First-principles data

orthorhombic AgPt3Cu2Al2 (#69) | r2SCAN+SOC | heat of formation: -0.54 eV atom⁻¹
Ta3Li2 (I4/mmm) | PET-OMat-S (machine-learned potential) | heat of formation: 0.34 eV atom⁻¹
tetragonal MgZn4Te5 (#119) | r2SCAN meta-GGA | heat of formation: -0.65 eV atom⁻¹
rhombohedral Sn3ZnSSe3 (#160) | DFT-LDA | heat of formation: -0.43 eV atom⁻¹
tetragonal HfS (#109) | DFT-LDA | heat of formation: -1.78 eV atom⁻¹
orthorhombic CaLaIn4 (#44) | PET-OMat-S (machine-learned potential) | heat of formation: -0.47 eV atom⁻¹
rhombohedral Te2As2S (#166) | BEEF-vdW | heat of formation: -0.04 eV atom⁻¹
triclinic CuAgSe4O10 (#2) | vdW-DF2 | heat of formation: -0.78 eV atom⁻¹
monoclinic K2LiF3 (#15) | DFT (PBEsol) | heat of formation: -2.69 eV atom⁻¹
Rb2Cu2OSe (Amm2) | DFT (PBEsol) | heat of formation: -0.74 eV atom⁻¹
triclinic ZnTlAlSeTe3 (#1) | DFT (PBEsol) | heat of formation: -0.33 eV atom⁻¹
rhombohedral Ir2Cu2Pd (#166) | HSE06 hybrid DFT | heat of formation: 0.00 eV atom⁻¹